r²SCAN+rVV10 gives a Ti atom (in Cl3Ti; bonded to 3 Cl, and to 2 O of the surface) of the adsorbed product of the step O-H* + TiCl4 → O-TiCl3* + HCl on OH-terminated m-ZrO$_{2}$($\bar{1}$11) (4.5 bridging OH nm⁻²) (at a coverage of 0.75/nm²) (remark: the product may have lower forms) a shortest Ti-Cl bond distance of 2.25 Å, a longest Ti-Cl bond distance of 2.38 Å, a shortest Ti(adsorbate)–O(surface) bond length of 1.70 Å, a length of the longest bond from titanium to surface oxygen of 2.00 Å and a height relative to the topmost heavy atom of the surface before adsorption of 1.1 Å.